Computed values

We ran r2SCAN on the (0001) surface plane of Hg3Ca (P63/mmc) and found that its work function φ is 3.8 eV.
We ran r2SCAN on the (001) surface plane of IrBa2O4 (I4/mmm) and found that its work function φ is 1.9 eV.
We ran r2SCAN on the (11-1) surface of Ti5N2 (C2/c) and found that its work function φ is 3.4 eV.
When the (101) surface plane of HgCa3 (Pnma) is calculated with r2SCAN, the work function φ is 2.9 eV.
We ran r2SCAN on the (110) surface plane of WTi (Cmmm) and found that its work function φ is 4.3 eV.
We ran r2SCAN on the (100) surface plane of delta′-Ti2N (I41/amd) and found that its work function φ is 3.3 eV.
We ran r2SCAN on the (312) surface of TiMo7 (P4/mmm) and found that its work function φ is 4.0 eV.
We ran r2SCAN on the (10-12) surface plane of AlY4N3 (P63/mmc) and found that its work function φ is 2.8 eV.